First-principles data

When a neutral Al-on-Ga antisite in CrGaAl2 (I4/mmm) (32-atom cell, from the pure elements) is calculated with optB88-vdW (remark: doubtful: it includes the strain energy of another functional's geometry), the defect formation enthalpy ΔH_f is -0.18 eV.
When a neutral native O interstitial (O_{i}) in Zr6Pb2O (P4/mnc) (36-atom cell, from the pure elements) is calculated with DFT-PBEsol, the defect formation enthalpy ΔH_f is -2.99 eV.